DFT results

Task: estimate the r2SCAN result for Ta7Mo (R-3m).
Answer: electronic DOS in a window of about ±0.2 eV centered on the Fermi energy 1.093 states/eV per atom

Task: estimate the MACE-MPA-0 (machine-learned potential) result for Al4 Co1 Mn3 (P4/mmm).
Answer: G_VRH 83.56 GPa, VRH Young's modulus 209.5 GPa, single-crystal elastic constant C11 254.3 GPa, single-crystal elastic constant C12 68.98 GPa, single-crystal elastic constant C13 115.5 GPa and single-crystal elastic constant C33 173.4 GPa

Q: What does r²SCAN+SOC give for Al1 Ir1 Lu1 (P-62m) (-2.4% isotropic strain within the (0001) plane)?
A: The V/N is 18 Å³/atom.

Q: What does HSE06+D3(BJ) give for Bi4 Si3 (P-43m)?
A: The calculated smallest direct gap is 0.508 eV.

Q: What does PBEsol+SOC give for MoCo3 (I4/mmm)?
A: The magnetization M is 0.4 Bohr magnetons per atom.

Q: What does HSE06 give for Bi1 P3 Rh4 S4 (R3)?
A: The V/N is 16 Å³/atom.

Task: estimate the r2SCAN result for Au2 Mg1 Y1 (P6_3/mmc).
Answer: density ρ 10.02 g/cm3, avg. NN distance r_NN 2.846 Å, lattice parameter a 4.629 Å, c-axis length 9.060 Å and average Au-site bond length (11 nearest neighbors) 2.983 Å

Task: estimate the r2SCAN result for InScPt2Ga2 (P-3m1).
Answer: density ρ 10.97 g/cm3, avg. NN distance r_NN 2.673 Å, lattice parameter a 4.390 Å, c-axis length 6.252 Å and average In-site bond length (14 nearest neighbors) 3.058 Å

Q: What does r2SCAN give for NbNi5 (C2/m)?
A: The V/N is 12 Å³/atom.

Task: estimate the AM05 result for CaBPO5 (P3121) (remark: doubtful: it includes the strain energy of another functional's geometry).
Answer: E_f -2.7 eV/atom

Q: What does vdW-DF2 give for Pd4 Rh1 Zn5 (P4/mmm) (+2% uniaxial deformation along [001])?
A: The electronic DOS in a window of about ±0.2 eV centered on the Fermi energy is 0.360 states/eV per atom, the strain energy is 1.110 meV atom⁻¹ and the uniaxial tensile stress (negative in compression) is 1.266 GPa.

Task: estimate the MS0 result for Cr2 Pt3 (I4/mmm) (remark: doubtful).
Answer: V/N 14 Å³/atom